| crystal | space group | system | functional | remark | result |
|---|---|---|---|---|---|
| InGaZnO4 | P2/m | N-Sn pair (N_O–Sn_In), ordered cations, ground-state configuration in each charge state | HSE06 hybrid DFT | not checked against measurements | lowest principal value of the force dipole tensor at defect charge q = 0 (positive when it dilates the crystal) -1.7 eV; intermediate eigenvalue of the elastic dipole tensor in charge state 0 (positive for lattice expansion) -1.6 eV; maximum eigenvalue of the elastic dipole tensor P_ij for q = 0 (positive = expansive) 1.2 eV |
| Si2N2O | Cmc21 | P interstitial defect, lowest-energy state along the hop path | DFT (PBEsol) | not checked against measurements | lowest of the three principal elastic dipole components, charge -1, Fermi level pinned to the VBM (positive = lattice dilation) 3.0 eV; median eigenvalue of P_ij for q = -1 and E_F = E_v (positive = lattice expansion) 6.8 eV; largest principal value of the elastic dipole tensor in charge state -1 with the Fermi level at the VBM (positive for lattice expansion) 18.3 eV |
| wurtzite GaN | P63mc | Al on Ga's site, in its lowest form at each charge | r2SCAN meta-GGA | not checked against measurements | lowest principal value of the force dipole tensor at defect charge q = 0 (positive when it dilates the crystal) -2.6 eV; intermediate eigenvalue of the elastic dipole tensor in charge state 0 (positive for lattice expansion) -2.3 eV; maximum eigenvalue of the elastic dipole tensor P_ij for q = 0 (positive = expansive) -2.3 eV |
| InP | - | H interstitial defect, ground-state structure at each charge state q | DD-r²SCAN | - | lowest of the three principal elastic dipole components, charge -1, Fermi level pinned to the VBM (positive = lattice dilation) -0.7 eV; median eigenvalue of P_ij for q = -1 and E_F = E_v (positive = lattice expansion) 1.1 eV; largest principal value of the elastic dipole tensor in charge state -1 with the Fermi level at the VBM (positive for lattice expansion) 1.1 eV |
| monoclinic HfO2 | P21/c | C on O's site next to Si on Hf's site, in its lowest form at each charge | DD-r²SCAN | not checked against measurements | lowest of the three principal elastic dipole components, charge -2, Fermi level pinned to the VBM (positive = lattice dilation) -12.0 eV; median eigenvalue of P_ij for q = -2 and E_F = E_v (positive = lattice expansion) 8.7 eV; largest principal value of the elastic dipole tensor in charge state -2 with the Fermi level at the VBM (positive for lattice expansion) 18.8 eV |
| MgO | - | H interstitial defect, ground-state structure at each charge state q | r2SCAN meta-GGA | not checked against measurements | lowest of the three principal elastic dipole components, charge +1, Fermi level pinned to the VBM (positive = lattice dilation) 1.5 eV; median eigenvalue of P_ij for q = +1 and E_F = E_v (positive = lattice expansion) 6.9 eV; largest principal value of the elastic dipole tensor in charge state +1 with the Fermi level at the VBM (positive for lattice expansion) 6.9 eV |
| Si | - | C–vacancy pair (C_Si–V_Si), lowest-energy state along the hop path | DD-r²SCAN | a rival form or path lies close; the same calculation in r2SCAN missed its lab check | lowest principal value of the force dipole tensor at defect charge q = 0 (positive when it dilates the crystal) -32.1 eV; intermediate eigenvalue of the elastic dipole tensor in charge state 0 (positive for lattice expansion) -16.3 eV; maximum eigenvalue of the elastic dipole tensor P_ij for q = 0 (positive = expansive) -4.5 eV |
| AlN | - | C interstitial defect, lowest-energy state along the hop path | HSE06 hybrid DFT | a rival form or path lies close; not checked against measurements | lowest of the three principal elastic dipole components, charge +2, Fermi level pinned to the VBM (positive = lattice dilation) 8.5 eV; median eigenvalue of P_ij for q = +2 and E_F = E_v (positive = lattice expansion) 8.5 eV; largest principal value of the elastic dipole tensor in charge state +2 with the Fermi level at the VBM (positive for lattice expansion) 30.7 eV |
| α-quartz SiO2 | - | C at the O position, ground-state structure at each charge state q | r2SCAN meta-GGA | the supercell may bias an open shell's anisotropy; not checked against measurements | lowest of the three principal elastic dipole components, charge -1, Fermi level pinned to the VBM (positive = lattice dilation) -0.8 eV; median eigenvalue of P_ij for q = -1 and E_F = E_v (positive = lattice expansion) 1.4 eV; largest principal value of the elastic dipole tensor in charge state -1 with the Fermi level at the VBM (positive for lattice expansion) 6.1 eV |
| monoclinic Ga2O3 | - | Mg at the Ga position, ground-state structure at each charge state q | HSEsol | not checked against measurements | lowest of the three principal elastic dipole components, charge -1, Fermi level pinned to the VBM (positive = lattice dilation) 3.4 eV; median eigenvalue of P_ij for q = -1 and E_F = E_v (positive = lattice expansion) 3.6 eV; largest principal value of the elastic dipole tensor in charge state -1 with the Fermi level at the VBM (positive for lattice expansion) 3.8 eV |
| 3C-SiC | F-43m | B on Si's site next to B on Si's site, in its lowest form at each charge | r2SCAN meta-GGA | the pair may not be bound; not checked against measurements | lowest of the three principal elastic dipole components, charge -2, Fermi level pinned to the VBM (positive = lattice dilation) -16.9 eV; median eigenvalue of P_ij for q = -2 and E_F = E_v (positive = lattice expansion) -16.9 eV; largest principal value of the elastic dipole tensor in charge state -2 with the Fermi level at the VBM (positive for lattice expansion) -16.5 eV |
| C54 TiSi2 | Fddd | Cd on Ti's site | r2SCAN meta-GGA | not checked against measurements | lowest eigenvalue of the elastic dipole tensor (positive for lattice expansion) 4.5 eV; median of the three elastic dipole tensor eigenvalues (positive when the crystal tends to expand) 9.6 eV; elastic dipole tensor, max. principal value (> 0 for expansion) 11.1 eV |
| HfZrO4 | Pc | N at the O position, ordered alloy, ground-state structure in each charge state | HSE06 hybrid DFT | not checked against measurements | lowest of the three principal elastic dipole components, charge -1, Fermi level pinned to the VBM (positive = lattice dilation) 0.1 eV; median eigenvalue of P_ij for q = -1 and E_F = E_v (positive = lattice expansion) 5.0 eV; largest principal value of the elastic dipole tensor in charge state -1 with the Fermi level at the VBM (positive for lattice expansion) 5.8 eV |
| sapphire (Al2O3) | - | Cd at the Al position, ground-state structure at each charge state q | DD-r²SCAN | the supercell may bias an open shell's anisotropy; not checked against measurements | lowest of the three principal elastic dipole components, charge +1, Fermi level pinned to the VBM (positive = lattice dilation) 15.9 eV; median eigenvalue of P_ij for q = +1 and E_F = E_v (positive = lattice expansion) 15.9 eV; largest principal value of the elastic dipole tensor in charge state +1 with the Fermi level at the VBM (positive for lattice expansion) 21.3 eV |
| A-La2O3 | - | Ge-vacancy pair (Ge_La–V_O), ground-state structure at each charge state q | r2SCAN meta-GGA | not checked against measurements | lowest of the three principal elastic dipole components, charge +1, Fermi level pinned to the VBM (positive = lattice dilation) -8.5 eV; median eigenvalue of P_ij for q = +1 and E_F = E_v (positive = lattice expansion) -7.2 eV; largest principal value of the elastic dipole tensor in charge state +1 with the Fermi level at the VBM (positive for lattice expansion) 5.0 eV |
| β-Si3N4 | P63/m | C interstitial defect, ground-state structure at each charge state q | HSE06 hybrid DFT | the supercell may bias an open shell's anisotropy; not checked against measurements | lowest of the three principal elastic dipole components, charge -1, Fermi level pinned to the VBM (positive = lattice dilation) 1.4 eV; median eigenvalue of P_ij for q = -1 and E_F = E_v (positive = lattice expansion) 7.6 eV; largest principal value of the elastic dipole tensor in charge state -1 with the Fermi level at the VBM (positive for lattice expansion) 14.2 eV |
| rutile GeO2 | P42/mnm | N on O's site next to a vacancy of O, in its lowest form at each charge | HSE06 hybrid DFT | not checked against measurements | lowest of the three principal elastic dipole components, charge -1, Fermi level pinned to the VBM (positive = lattice dilation) -1.5 eV; median eigenvalue of P_ij for q = -1 and E_F = E_v (positive = lattice expansion) 6.2 eV; largest principal value of the elastic dipole tensor in charge state -1 with the Fermi level at the VBM (positive for lattice expansion) 10.7 eV |
| cuprite Cu2O | - | Cl-H pair (Cl_O–H_i), ground-state structure at each charge state q | HSE06 hybrid DFT | the supercell may bias an open shell's anisotropy; not checked against measurements | lowest of the three principal elastic dipole components, charge -1, Fermi level pinned to the VBM (positive = lattice dilation) -2.9 eV; median eigenvalue of P_ij for q = -1 and E_F = E_v (positive = lattice expansion) 1.0 eV; largest principal value of the elastic dipole tensor in charge state -1 with the Fermi level at the VBM (positive for lattice expansion) 5.2 eV |
| cubic In2O3 | - | In vacancy, ground-state structure at each charge state q | r2SCAN meta-GGA | not checked against measurements | lowest of the three principal elastic dipole components, charge -3, Fermi level pinned to the VBM (positive = lattice dilation) 6.7 eV; median eigenvalue of P_ij for q = -3 and E_F = E_v (positive = lattice expansion) 6.7 eV; largest principal value of the elastic dipole tensor in charge state -3 with the Fermi level at the VBM (positive for lattice expansion) 13.3 eV |
| bixbyite Y2O3 | - | Hf at the Y position, ground-state structure at each charge state q | HSE06 hybrid DFT | not checked against measurements | lowest of the three principal elastic dipole components, charge +1, Fermi level pinned to the VBM (positive = lattice dilation) -8.5 eV; median eigenvalue of P_ij for q = +1 and E_F = E_v (positive = lattice expansion) -7.5 eV; largest principal value of the elastic dipole tensor in charge state +1 with the Fermi level at the VBM (positive for lattice expansion) -5.9 eV |
| m-ZrO2 | - | Cl-vacancy pair (Cl_O–V_Zr), ground-state structure at each charge state q | r2SCAN meta-GGA | not checked against measurements | lowest of the three principal elastic dipole components, charge -1, Fermi level pinned to the VBM (positive = lattice dilation) -2.4 eV; median eigenvalue of P_ij for q = -1 and E_F = E_v (positive = lattice expansion) 3.2 eV; largest principal value of the elastic dipole tensor in charge state -1 with the Fermi level at the VBM (positive for lattice expansion) 7.0 eV |
| hafnon (HfSiO4) | - | F-vacancy pair (F_O–V_Hf), ground-state structure at each charge state q | DD-r²SCAN | not checked against measurements | lowest of the three principal elastic dipole components, charge -1, Fermi level pinned to the VBM (positive = lattice dilation) -2.1 eV; median eigenvalue of P_ij for q = -1 and E_F = E_v (positive = lattice expansion) 8.7 eV; largest principal value of the elastic dipole tensor in charge state -1 with the Fermi level at the VBM (positive for lattice expansion) 15.3 eV |
| Ag | Fm-3m | Au on Ag's site next to a vacancy of Ag, in the lowest form on its migration path | RPBE | a rival form or path lies close; the same calculation in PBEsol missed its lab check | lowest eigenvalue of the elastic dipole tensor (positive for lattice expansion) -2.7 eV; median of the three elastic dipole tensor eigenvalues (positive when the crystal tends to expand) -2.6 eV; elastic dipole tensor, max. principal value (> 0 for expansion) -2.2 eV |
| BN | F-43m | Cu on B's site, in its lowest form at each charge | DD-r²SCAN | not checked against measurements | lowest principal value of the force dipole tensor at defect charge q = 0 (positive when it dilates the crystal) 17.8 eV; intermediate eigenvalue of the elastic dipole tensor in charge state 0 (positive for lattice expansion) 18.8 eV; maximum eigenvalue of the elastic dipole tensor P_ij for q = 0 (positive = expansive) 30.0 eV |
| CuAu-I ordered InGaAs2 | P-4m2 | vacancy of In, an ordered alloy, in its lowest form at each charge | DD-r²SCAN | not checked against measurements | lowest of the three principal elastic dipole components, charge -1, Fermi level pinned to the VBM (positive = lattice dilation) -14.3 eV; median eigenvalue of P_ij for q = -1 and E_F = E_v (positive = lattice expansion) -14.3 eV; largest principal value of the elastic dipole tensor in charge state -1 with the Fermi level at the VBM (positive for lattice expansion) -3.2 eV |
| alpha-Ti | P63/mmc | substitutional Hf dopant | DFT (PBEsol) | this method missed its lab check | lowest eigenvalue of the elastic dipole tensor (positive for lattice expansion) 3.6 eV; median of the three elastic dipole tensor eigenvalues (positive when the crystal tends to expand) 3.8 eV; elastic dipole tensor, max. principal value (> 0 for expansion) 3.8 eV |